First-principles data

| compound | symmetry | case | functional | Bader effective charge of an individual Hf atom at a distance of 2.7 Å from the defect center [e] | Bader effective charge of an individual O atom at a distance of 3.0 Å from the defect center [e] | Bader charge on a single O atom at 3.1 Å from the defect centre, the lower of 2 distinct values there [e] | q_Bader(O) for one atom 3.1 Å from the defect center (higher of 2 distinct values at this distance) [e] | Bader effective charge of an individual O atom at a distance of 3.4 Å from the defect center [e] | Bader effective charge of an individual O atom at a distance of 3.5 Å from the defect center [e] |
|---|---|---|---|---|---|---|---|---|---|
| monoclinic HfO2 | P21/c | Zr on Hf's site next to interstitial Cu, charge +3 | DFT (r2SCAN) | 2.67 | -1.16 | -1.36 | -1.29 | -1.36 | -1.34 |